Calculated properties

[r2SCAN+rVV10] Na2UPu2Se6 in C2/m: volume per atom = 28 A^3/atom
[r2SCAN+rVV10] Cs4HSeBr in I4mm: volume per atom = 40 A^3/atom
[DFT (r2SCAN)] Y4Ir3Ga in Pmm2: volume per atom = 22 A^3/atom
[DFT (r2SCAN)] ScAuAl4Ge2 in R-3m: volume per atom = 19 A^3/atom